formula  symmetry  system  method  remark  result
reaction Al(N(CH3)2)3* → Al(N(CH3)2)2* + N(CH3)2* on Al-terminated θ-CuAl2(001) precovered with 2.2 acac per nm²  -  1.83 nm² cell, acac: acetylacetonate  rev-vdW-DF2  the layer has a lower arrangement that the search missed; the surface itself rearranges; the layer rearranges into a higher form than its reference, and a lower one may exist  transition-state Al–N bond length for the bond being broken 3.49 angstrom; abs(ν_imag) at the TS, rigid slab 68 cm⁻¹; net Bader charge of the adsorbate at the transition state -1.47 e; ZPE(TS) − ZPE(reactant state) -0.03 eV
gaseous Ru(CO)(tBu-dad)  -  name: carbonyl(1,4-di-tert-butyl-1,4-diazabutadiene)ruthenium  PBE0-D3(BJ)//ωB97X-D3(BJ)  a ground state's spin is unsure  electronic energy difference (triplet minus singlet) 0.17 eV
SiC  P6₃mc  Cr substituting for Si at the C-core basal-plane 30° Shockley partial, 4H polytype, Burgers vector 1/3⟨1-100⟩, line along ⟨11-20⟩, glide plane (0001), core structure: glide set, with its core atoms paired along the line, one defect per 12.3 Å of line  dielectric-dependent r2SCAN hybrid on r2SCAN geometries  the same calculation in r2SCAN missed its lab check in Si  defect–dislocation binding energy at midgap E_F, q = -1 at the core and q = 0 in the bulk, positive for attraction 0.58 eV
hydrolysis of the Si-Si bond in Si(OH)₃-SiH(SiH₃)₂ (a cluster model of silicon) in aqueous solution  -  3 additional explicit water molecules, pure water, associative mechanism  ωB97M-V/C-PCM//B3LYP-D4  this method missed its lab check; in ωB97M-V/SMD it lies below a neighboring minimum, so is no barrier from that side  free energy of the Si–O bond-forming transition state TS1 relative to the isolated reactants at 25 °C 53.9 kJ mol⁻¹; free energy of the H-transfer transition state TS3 relative to the isolated reactants at 25 °C 51.2 kJ mol⁻¹
β-Ga₂O₃  C2/m  W(Ga), charge 0, spin 3/2, on the Ga site with 6 O at a mean 2.00 Å, about Cs symmetry, nucleus: Ga with 6 O at 1.93 to 2.09 Å, 3.13 Å from the atom with the most spin, mean of 2 alike  DD-PBE0 on HSE06 geometries  -  ⁶⁹Ga quadrupolar coupling constant C_Q 12.4 MHz; Voronoi spin population of the atom 0.009 electrons
individual tungsten adatom on a two-monolayer pseudomorphic molybdenum film on Ta(110)  -  -  r2SCAN+rVV10  the added element's arrangement is assumed  shortest interatomic distance to Mo at the equilibrium adsorption site (lowest in energy) 2.42 angstrom; elevation above the unadsorbed surface's outermost atom at the energetically lowest site 1.34 angstrom; Bader charge q in the most favorable site -0.34 e; Hirshfeld spin moment (absolute value) of the adsorbed atom at its global-minimum adsorption site 0.00 μ_B
hydrolysis of the Ge–Si bond in the SiGe cluster model Ge(SiH₃)(OH)₂-SiH₃ by H2O in aqueous solution  -  neat H₂O, 2 added explicit H₂O, direct route other than the lowest-lying one located, no intermediate adduct  r2SCAN-D4/SMD//B3LYP-D4  this method missed its lab check; ωB97M-V's barriers for Ge and SiGe are far above those from measured etch rates  Gibbs free energy barrier at 25 °C (largest rise from the reactants or any preceding minimum) 151.5 kJ mol⁻¹
SiH3CH3 adsorbed on Si-terminated IrSi(011) (axes b < a < c) precovered with 8.9 CH3 per nm²  -  supercell area of 1.57 nm²  rev-vdW-DF2  this method missed its lab check on clean surfaces; the layer rearranges into a lower form than its reference; it may split as it lands  adsorption energy difference from the bare surface (positive if weaker) 0.13 eV